Compound & System & Method & Remark & Result \\
\hline
glassy In₂O₃ & In atom (bonded to 6 O; 2.54 Å from the defect) at interstitial H (charge +1; as a hydroxyl; nearest metals In at 2.5 Å, In at 2.6 Å, In at 2.6 Å, In at 3.0 Å and In at 3.4 Å) & LAK on r²SCAN geometries & such values missed their lab check, which had only other elements; a learned potential made the glass; the sign means little, as η is near 1 & ¹¹⁵In nuclear quadrupole coupling constant (C_Q) -60 MHz \\
a-InGaZnO (In:Ga:Zn = 5:1:6) & In atom (with a share of the trapped electrons; neighbours O at 2.08, 2.11 and 2.18 Å; nearest metal In at 2.96 Å; 1.5 Å from the defect) at an O vacancy (charge 0; the missing O was bonded to 3 In; nearest metals In at 1.5 Å, In at 2.2 Å, In at 2.6 Å, In at 3.5 Å and Zn at 3.5 Å) & LAK on r²SCAN geometries & such values missed their lab check, which had only other elements; a learned potential made the glass; includes a lasting rearrangement of the glass; the sign means little, as η is near 1 & ¹¹⁵In nuclear quadrupole coupling constant (C_Q) -191 MHz; quadrupolar asymmetry parameter η_Q 0.91 \\
amorphous In-Ga-Zn oxide (In:Ga:Zn = 3:2:1) & In atom (bonded to 6 O; 3.41 Å from the defect) at interstitial H (charge +1; as a hydroxyl; nearest metals Ga at 2.4 Å, In at 2.6 Å, Ga at 2.7 Å, Ga at 3.1 Å and Ga at 3.2 Å) & HSE06 on r²SCAN geometries & such values missed their lab check, which had only other elements; a learned potential made the glass; includes a lasting rearrangement of the glass & ¹¹⁵In nuclear quadrupole coupling constant (C_Q) 253 MHz \\
amorphous In-Ga-Zn oxide (In:Ga:Zn = 2:3:1) & In atom (bonded to 6 O; 3.86 Å from the defect) at interstitial H (charge +1; as a hydroxyl; nearest metals In at 2.5 Å, In at 2.6 Å, In at 2.8 Å, In at 2.9 Å and Ga at 3.1 Å) & DFT (r2SCAN) & such values missed their lab check, which had only other elements; a learned potential made the glass & ¹¹⁵In nuclear quadrupole coupling constant (C_Q) 226 MHz; quadrupolar asymmetry parameter η_Q 0.63 \\
amorphous InZnO_x (In/Zn = 5/1) & In atom (neighbours O at 2.02, 2.07, 2.09 and 2.13 Å; nearest metal In at 3.20 Å; 3.0 Å from the defect) at interstitial H (charge +1; as a hydroxyl; nearest metals Zn at 2.4 Å, In at 2.7 Å, In at 2.8 Å, In at 3.0 Å and In at 3.5 Å) & LAK on r²SCAN geometries & such values missed their lab check, which had only other elements; a learned potential made the glass & ¹¹⁵In nuclear quadrupole coupling constant (C_Q) 217 MHz; quadrupolar asymmetry parameter η_Q 0.79 \\
amorphous In-Ga-Zn oxide (In:Ga:Zn = 3:1:1) & In atom (bonded to 6 O; 3.67 Å from the defect) (the higher in coupling of 2 such) at an O vacancy with one H 2.7 Å away (charge -1; as H on metal; the missing O was bonded to 2 In and 1 Ga; the metals nearest to the vacant site are In at 1.5 Å, Ga at 1.7 Å, In at 2.9 Å, Zn at 3.2 Å and In at 3.3 Å) & LAK on r²SCAN geometries & such values missed their lab check, which had only other elements; a learned potential made the glass; metals trap two of the electrons, and in HSE06 such forms are almost never as stable as charge +1; includes a lasting rearrangement of the glass & ¹¹⁵In nuclear quadrupole coupling constant (C_Q) 239 MHz \\
a-InGaZnO (In:Ga:Zn = 2:1:3) & In atom (with a share of the trapped electrons; neighbours O at 2.08, 2.21, 2.22 and 2.32 Å; nearest metal Zn at 2.71 Å; 2.45 Å from the defect) at an O vacancy holding one H (charge -1; as H on metal; the missing O was bonded to 2 In and 1 Ga; nearest metals Ga at 2.0 Å, In at 2.4 Å, In at 2.4 Å, Zn at 3.1 Å and Ga at 3.1 Å) & DFT (r2SCAN) & such values missed their lab check, which had only other elements; a learned potential made the glass; it may ionize in a larger cell; metals trap two of the electrons, and in HSE06 such forms are almost never as stable as charge +1; includes a lasting rearrangement of the glass & ¹¹⁵In nuclear quadrupole coupling constant (C_Q) -158 MHz; quadrupolar asymmetry parameter η_Q 0.70 \\
a-InGaZnO (In:Ga:Zn = 5:1:3) & In atom (bonded to 6 O at 2.11 to 2.51 Å), defect-free, quenched sample 6 & r²SCAN with semicore states & such values missed their lab check, which had only other elements; a learned potential made the glass; the sign means little, as η is near 1 & ¹¹⁵In nuclear quadrupole coupling constant (C_Q) 224 MHz \\
a-InGaZnO (In:Ga:Zn = 10:1:1) & In atom (bonded to 5 O; 3.56 Å from the defect) at an O vacancy holding one H (charge +1; as H on metal; the missing O was bonded to 3 In and 1 Ga; nearest metals Ga at 1.9 Å, In at 2.3 Å, In at 2.5 Å, In at 2.8 Å and In at 3.5 Å) & DFT (r2SCAN) & such values missed their lab check, which had only other elements; a learned potential made the glass & ¹¹⁵In nuclear quadrupole coupling constant (C_Q) -167 MHz; quadrupolar asymmetry parameter η_Q 0.75 \\
amorphous InGaO_x (In/Ga = 3/1) & In atom (bonded to 5 O; 3.82 Å from the defect) at an O vacancy (charge 0; the missing O was bonded to 4 In; nearest metals In at 1.7 Å, In at 2.2 Å, In at 2.4 Å, In at 2.8 Å and In at 3.3 Å) & DFT (r2SCAN) & such values missed their lab check, which had only other elements; a learned potential made the glass; it may ionize in a larger cell & ¹¹⁵In nuclear quadrupole coupling constant (C_Q) 366 MHz; quadrupolar asymmetry parameter η_Q 0.15 \\
amorphous InGaO_x (In/Ga = 2/1) & In atom (bonded to 5 O; to 6 O without the defect; 2.24 Å from the defect) at an O vacancy (charge +2; the missing O was bonded to 2 In and 1 Ga; nearest metals In at 2.2 Å, In at 2.2 Å, Ga at 2.9 Å, In at 3.1 Å and Ga at 3.2 Å) & LAK on r²SCAN geometries & such values missed their lab check, which had only other elements; a learned potential made the glass & ¹¹⁵In nuclear quadrupole coupling constant (C_Q) -192 MHz \\
amorphous In-Ga-Zn oxide (In:Ga:Zn = 4:1:1) & In atom (bonded to 5 O; to 4 O without the defect; 3.86 Å from the defect) at an O vacancy (charge 0; the missing O was bonded to 4 In; nearest metals In at 1.8 Å, In at 2.0 Å, In at 2.4 Å, In at 2.7 Å and In at 3.6 Å) & HSE06 on r²SCAN geometries & such values missed their lab check, which had only other elements; a learned potential made the glass; it may ionize in a larger cell & ¹¹⁵In nuclear quadrupole coupling constant (C_Q) 176 MHz \\
amorphous InZnO_x (In/Zn = 1/3) & In atom (with a share of the trapped electrons; neighbours O at 2.20, 2.25, 2.26, 2.27 and 2.38 Å; nearest metal Zn at 2.72 Å; 2.13 Å from the defect) at an O vacancy with one H 3.5 Å away (charge -1; as H on metal; the missing O was bonded to 1 In and 3 Zn; the metals nearest to the vacant site are Zn at 1.5 Å, Zn at 2.0 Å, Zn at 2.1 Å, In at 2.1 Å and In at 3.5 Å) & HSE06 on r²SCAN geometries & such values missed their lab check, which had only other elements; a learned potential made the glass; it may ionize in a larger cell; metals trap two of the electrons, and in HSE06 such forms are almost never as stable as charge +1; the sign means little, as η is near 1 & ¹¹⁵In nuclear quadrupole coupling constant (C_Q) 176 MHz; quadrupolar asymmetry parameter η_Q 0.94 \\
amorphous InZnO_x (In/Zn = 1/2) & In atom (bonded to 6 O; 3.54 Å from the defect) at an O vacancy with two H 4.3 Å away (charge 0; as two H on metals; the missing O was bonded to 4 In; the metals nearest to the vacant site are In at 2.2 Å, In at 2.7 Å, In at 2.7 Å, In at 2.9 Å and Zn at 3.0 Å) & DFT (r2SCAN) & such values missed their lab check, which had only other elements; a learned potential made the glass; includes a lasting rearrangement of the glass & ¹¹⁵In nuclear quadrupole coupling constant (C_Q) -124 MHz; quadrupolar asymmetry parameter η_Q 0.81 \\
amorphous InGaO_x (In/Ga = 1/1) & In atom (bonded to 5 O; 3.28 Å from the defect) at an O vacancy (charge 0; the missing O was bonded to 3 In and 1 Ga; nearest metals Ga at 1.6 Å, In at 2.1 Å, In at 2.3 Å, In at 2.6 Å and In at 3.2 Å) & LAK on r²SCAN geometries & such values missed their lab check, which had only other elements; a learned potential made the glass & ¹¹⁵In nuclear quadrupole coupling constant (C_Q) 290 MHz \\
a-InGaZnO (In:Ga:Zn = 2:1:2) & In atom (bonded to 5 O at 2.06 to 2.23 Å), defect-free, quenched sample 6 & LAK on r²SCAN geometries & such values missed their lab check, which had only other elements; a learned potential made the glass & ¹¹⁵In nuclear quadrupole coupling constant (C_Q) -249 MHz \\
amorphous InZnO_x (In/Zn = 2/1) & In atom (bonded to 6 O at 2.05 to 2.28 Å), defect-free, quenched sample 6 & LAK on r²SCAN geometries & such values missed their lab check, which had only other elements; a learned potential made the glass & ¹¹⁵In nuclear quadrupole coupling constant (C_Q) -245 MHz \\
a-InGaZnO₄ at a low density of 5.24 g/cm³ & In atom (bonded to 4 O; to 5 O without the defect; 1.73 Å from the defect) at an O vacancy with one H 3.7 Å away (charge -1; as H on metal; the missing O was bonded to 1 In and 2 Zn; the metals nearest to the vacant site are In at 1.7 Å, Zn at 1.8 Å, Zn at 1.9 Å, Zn at 2.5 Å and Zn at 3.2 Å) & HSE06 on r²SCAN geometries & such values missed their lab check, which had only other elements; a learned potential made the glass; metals trap two of the electrons, and in HSE06 such forms are almost never as stable as charge +1 & ¹¹⁵In nuclear quadrupole coupling constant (C_Q) 361 MHz \\
amorphous In-Zn oxide (In:Zn = 1:1) & In atom (bonded to 5 O; 3.19 Å from the defect) at interstitial H (charge -1; as a hydroxyl; nearest metals In at 2.2 Å, Zn at 2.3 Å, Zn at 2.3 Å, Zn at 2.5 Å and Zn at 2.8 Å) & DFT (r2SCAN) & such values missed their lab check, which had only other elements; a learned potential made the glass; it may ionize in a larger cell; metals trap two of the electrons, and in HSE06 such forms are almost never as stable as charge +1 & ¹¹⁵In nuclear quadrupole coupling constant (C_Q) -198 MHz; quadrupolar asymmetry parameter η_Q 0.41 \\
amorphous InGaO_x (In/Ga = 1/2) & In atom (bonded to 6 O at 2.11 to 2.28 Å), defect-free, quenched sample 6 & r²SCAN with semicore states & such values missed their lab check, which had only other elements; a learned potential made the glass & ¹¹⁵In nuclear quadrupole coupling constant (C_Q) 197 MHz \\